crystal, space group, functional, formation enthalpy [eV atom⁻¹], measured
ordered InP₀.₅Sb₀.₅, #160, MACE-MPA-0 (machine-learned potential), -0.1, -
NiTi₂, #225, optB86b-vdW, 0.1, NiTi2 (Fd-3m): formation enthalpy = -20 kcal/mol (298 K)